HSE run on C_i near the nitrided SiO2/4H-SiC(11-20) interface, site 0.1 Å deep on the a-SiO2 side of interface 2, coordination 1 H + 1 N + 1 Si for q = +2, 1 O + 2 Si for q = -2 (remark: one site in one model; its rebonding leaves an atom further out short of a bond) finished: integrated spin density in charge state -1 = 1 μB, shortest bond length of the C atom, to O, charge state -1 = 1.368 Å, atomic charge of C in the intrinsic atomic orbital basis, charge state -1 = -0.46 e, highest Hirshfeld atomic spin density, on C, q = -1 = 0.53 μB